First-principles data

crystal & symmetry & case & functional & remark & result \\
\hline
Y4AgAl3 & - & (110) film, about 10 Å thick, with Cd for the outermost Al & HISS & - & density of states within about 0.2 eV of the Fermi level 0.633 states/eV per atom \\
Hf2Rh2Au & P4/mbm & - & DFT-r2SCAN & doubtful & density of states within about 0.2 eV of the Fermi level 0.725 states/eV per atom \\
MgScZr (110) surface & I4mm, No. 107 & film 11.3 angstroms in thickness & DFT (LDA) & - & density of states within about 0.2 eV of the Fermi level 1.256 states/eV per atom \\
DyAl3 & - & (111) film, about 7 Å thick & DFT-PBEsol & - & density of states within about 0.2 eV of the Fermi level 2.150 states/eV per atom; largest spin moment on one atom 4.799 μB \\
MgZrPtPd (110) surface & F$\bar{4}$3m, No. 216 & film 11.4 angstroms in thickness & DFT-r2SCAN & doubtful & density of states within about 0.2 eV of the Fermi level 0.597 states/eV per atom \\
YbZnSn & - & (11-20) film, about 9 Å thick, with indium in place of the outermost tin & DFT-PBEsol & doubtful & density of states within about 0.2 eV of the Fermi level 1.780 states/eV per atom \\
HfAg$_3$ (100) surface & P4/nmm, No. 129 & film 6.4 angstroms in thickness & DFT-PBEsol & - & density of states within about 0.2 eV of the Fermi level 0.623 states/eV per atom \\
MgLaAu2Zn2 & P-3m1 & (10-10) surface, 7.8 Å film & AM05 & - & density of states within about 0.2 eV of the Fermi level 0.654 states/eV per atom \\
SrInP (110) surface & P4/nmm, No. 129 & film 9.1 angstroms in thickness & TASK & doubtful & density of states within about 0.2 eV of the Fermi level 0.207 states/eV per atom \\
Nb$_3$B$_2$ (101) surface & P4/mbm, No. 127 & film 5.8 angstroms in thickness & DFT-PBEsol & - & density of states within about 0.2 eV of the Fermi level 0.680 states/eV per atom \\
ScAuIn & - & (11-20) film, about 9 Å thick, with aluminum in place of the outermost indium & DFT-r2SCAN & - & density of states within about 0.2 eV of the Fermi level 0.997 states/eV per atom \\
Au$_2$Ag (001) surface & I4/mmm, No. 139 & film 6.1 angstroms in thickness & r2SCAN+SOC & - & density of states within about 0.2 eV of the Fermi level 0.302 states/eV per atom \\